Calculations on AlMe2Cl adsorbed on amorphous HfO2 with 6.7 F per nm² (coverage 0.84 per nm², intact) with ωB97M-V//r²SCAN+rVV10 (remark: not checked against measurements; one small patch, and a learned potential made the glass; counts from the monomer, though the vapour can be largely dimers; the surface is metastable, as it has a lower form) yield an adsorbate binding energy E_b (more negative = stronger binding) of -2.09 eV.